{"compound": "free-standing slab model of the anatase (I41/amd) TiO2 (100) surface containing 8 cation layers", "system": "2×1 cell, with 2 × (O replaced by 2 F) on each face per 72 Å² cell", "method": "r²SCAN+rVV10", "remark": "not checked against measurements; these methods wrongly put other TiO2 phases below rutile", "energy relative to the bulk rutile (P42/mnm) phase and free HF and H2O at 0 K [meV per cation]": 49.5, "energy of the crystal that it was cut from relative to the bulk rutile (P42/mnm) phase [meV per cation]": -4.3}